Computed values

When Na2Li3Fe5O10 (Pmmn) is calculated with r²SCAN+U+rVV10, the magnetic moment per atom is 0.0 μ_B/atom.
We ran HSE06+D3 on Rb2BeZnAs2 (Pccm) and found that its calculated minimum direct energy gap is 1.01 eV, its calculated band gap including spin-orbit coupling is 0.85 eV, its D_calc is 4.84 g cm⁻³ and its signed distance to the hull of all other phases (positive above) is 38 meV atom⁻¹.